orthorhombic hafnium zirconium nitride (Hf2ZrN4) (Cmcm, #63), (0 0 1) face by HSE06, as a correction to r²SCAN+rVV10 (remark: about 1.1 eV less on a face of like energy) → ionization energy (HSE06) 5.48 eV, depth of the HSE06 conduction band minimum below the vacuum level 4.78 eV
AgCd2AlS4 (Pmn21) by r²SCAN+rVV10 → formation energy per atom -0.8 eV/atom
monoclinic silver gold sulfide (AgAuS) (P21/m, #11), (1 0 0) face by r²SCAN → valence band maximum below the vacuum level 5.5 eV
trigonal InSiTe3 (P-31m, #162) by vdW-DF-cx → net magnetization 0.0 μB per atom
Ag2CdZn3Ga2S8 (P1) by an optimally tuned hybrid (PBE-based, with a spin-orbit correction) → computed direct–fundamental bandgap difference (optimally tuned hybrid functional) 0.00 eV
FeRhAs4 (P2/m) by r²SCAN → V/N 16 Å³/atom
α-Sr2CrO4 (I4/mmm) by r²SCAN → shear modulus G 84 GPa, elastic modulus 212 GPa
orthorhombic zinc vanadium nitride (Zn2VN3) (Cmc21, #36) by r²SCAN+rVV10 → net magnetization 0.0 μB per atom
cubic scandium palladium germanide (Sc2PdGe) (Fm-3m, #225), (3 3 1) face by r²SCAN → workfunction 3.5 eV
BaScO3 (Pm-3m) by PBEsol → formation energy per atom -2.9 eV/atom
tetragonal potassium copper telluride (KCuTe) (P4/nmm, #129) by HSE06 → computed bandgap energy 1.8 eV
monoclinic Na2BeB2O5 (C2/c, #15), start: r²SCAN by G₀W₀@r²SCAN → minimum direct band gap E_g (G0W0 on r2SCAN) 8.59 eV, difference between the direct and fundamental band gaps (G0W0 from r2SCAN) 0.04 eV
monoclinic Ga2Ge2O7 (C2/c, #15) by r²SCAN → crystallographic density D_x 4.98 g/cm^3, E_hull (compound itself excluded from the hull) 36 meV per atom, atomization energy per atom 4.93 eV/atom
Fe5Si3 (P63/mcm) by r²SCAN, with faces that a learned potential relaxed and DFT didn't → formation energy of a 5 nm nanoparticle from MLIP-relaxed slabs (no DFT relaxation) -0.027 eV/atom
MnNi6Al (P4/mmm) by r²SCAN → mean formation energy of a set of vacancies 1.83 eV
tetragonal Sr2GeO4 (I4/mmm, #139) by r²SCAN+U → shear modulus G 81 GPa, elastic modulus 201 GPa
Zr2Ni2In (P4/mbm) by r²SCAN → V/N 17 Å³/atom
monoclinic cesium aluminum telluride (CsAlTe3) (P21/c, #14), (1 1 0) face by r²SCAN+rVV10 → surface energy σ 0.2 J m⁻²
orthorhombic palladium aluminum silicide (Pd4AlSi) (Pmc21, #26), (0 1 0) face by RPBE (remark: on (010), next to Pd) → RPBE activation energy for H2 dissociation from the gas phase 0.23 eV, DFT-RPBE transition state energy for dissociative chemisorption of H2 0.23 eV, RPBE energy of H2 fragments coadsorbed on neighboring sites -0.15 eV
monoclinic lithium tin telluride (LiSnTe2) (C2/c, #15) by r²SCAN+rVV10 → crystallographic density D_x 5.80 g/cm^3, E_hull (compound itself excluded from the hull) 21 meV per atom, atomization energy per atom 3.09 eV/atom, total DOS at the Fermi energy 0.36 per eV per atom
tetragonal dysprosium rhodium phosphide (DyRh2P2) (P4/nmm, #129), (1 1 1) face by r²SCAN → surface energy σ 1.1 J m⁻²
tetragonal Zr2TcAu intermetallic (P4/mmm, #123) by r²SCAN → shear modulus G 50 GPa, elastic modulus 135 GPa
hexagonal Li2O2, (10-10) face by r²SCAN → H2O adsorption energy at a metal or metalloid cation site -0.56 eV, NH3 adsorption energy at a metal or metalloid cation site -0.44 eV, adsorption energy difference (H2O minus NH3) at a metal or metalloid cation site -0.12 eV
tetragonal praseodymium palladium silicide (PrPd2Si2) (I4/mmm, #139), (1 1 2) face by r²SCAN → surface energy σ 1.4 J m⁻²
Fe2Co3Si (P-3m1), (01-12) surface by r²SCAN → workfunction 4.9 eV
wolframite-type MnMoO4 (P2/c, #13) by r²SCAN+U+rVV10 → smallest principal effective mass of holes 2.31 m_0, maximum eigenvalue of the hole effective-mass tensor 33.41 m_0, energy separation between the VBM and the opposite-spin valence band edge 0.00 eV, splitting between the top two valence bands at the VBM 0.18 eV
YCo2In (Pmma) by r²SCAN → formation energy per atom -0.3 eV/atom
CuNiSbS3 (P212121) by r²SCAN → net magnetization 0.0 μB per atom
tetragonal UFeRh2 intermetallic (P4/mmm, #123) by r²SCAN → crystallographic density D_x 13.12 g/cm^3, E_hull (compound itself excluded from the hull) 11 meV per atom, atomization energy per atom 5.75 eV/atom, total DOS at the Fermi energy 0.81 per eV per atom
tetragonal Ag3Al intermetallic (P4/nmm, #129), (1 0 2) face by r²SCAN → surface energy σ 0.9 J m⁻²
pyrochlore Nd2Sn2O7 by r²SCAN (remark: 4f levels left out) → computed bandgap energy 3.5 eV; vs expt.: band gap 3.5 eV (pyrochlore)
rhombohedral yttrium bismuth telluride (YBiTe3) (R3m, #160) by r²SCAN with spin-orbit coupling → electronic band gap (r2SCAN meta-GGA, SOC included) 0.10 eV